We ran r2SCAN on a nitrogen atom occupying an oxygen lattice site in barium indium oxide Ba<sub>3</sub>InO (Pm-3m) (x_N = 12.5%) and found that its lattice constant a is 5.516 angstrom, its mean dopant-site bond length (CN = 6) is 2.714 angstrom and its change in average atomic volume is 0.645 %.
We ran rMS-RPBEl on the (001) surface of Ta6Cr5Mn (Immm) (13.0 Å film) and found that its WF is 4.53 eV.